[rVV10] Sn4GeSSe9 [P1], neutral Se interstitial, 30-atom cell, from the pure elements (remark: doubtful): formation energy = 0.83 eV
[DFT (PBEsol)] CsH2N [P1], neutral Cs vacancy, 52-atom cell, from the pure elements: formation energy = 2.47 eV
[DFT (PBEsol)] tetragonal SrPtGa3 [I4mm, tetragonal], (1 0 0) face, 10.9 Å slab: calculated band gap = 0.00 eV
[DFT (r2SCAN)] rhombohedral SrMgNiGa [R3m, rhombohedral]: formation energy = -0.24 eV/atom
[DFT (PBEsol)] GeSiC [I-4m2]: volume = 13.8 Å³/atom
[BEEF-vdW] tetragonal YAgS2 [P-42_1m, tetragonal]: hole mass (harmonic mean over directions) = 0.715 m_e, shear modulus (Hill average) = 29.42 GPa, Young's modulus (Hill average) = 76.29 GPa, elastic constant C11 = 97.07 GPa, elastic constant C12 = 51.11 GPa, elastic constant C13 = 43.85 GPa
[MACE-MPA-0 (machine-learned potential)] Sr2CrNbO6 [Fm-3m] (remark: not the ground state): volume = 12.9 Å³/atom
[DFT (PBEsol)] orthorhombic perovskite ZnGeO3, Fe-for-Zn substitution, substitution level 1/8: net spin moment of the cell = 4.074 μB, largest spin moment on one atom = 3.466 μB